Simulation summary

LDA on rescaled PBEsol geometries gives a kink in the A step (close-packed, with a square microfacet) on the (111) surface of Al (space group Fm-3m) (unreconstructed, from the vicinal (9 7 13) surface with kinks 7.1 Å apart and terraces 9.5 Å wide) (remark: the same calculation in r2SCAN+rVV10 missed its lab check; not converged with the slab's thickness or the k-mesh) a formation energy per kink of 93 meV, an inverse linear density of thermal kinks estimated at 25 °C with no kink–kink interaction of 5.7 nm, an inverse linear density of thermal kinks estimated at 200 °C with no kink–kink interaction of 1.7 nm and an inverse linear density of thermal kinks estimated at 400 °C with no kink–kink interaction of 0.99 nm.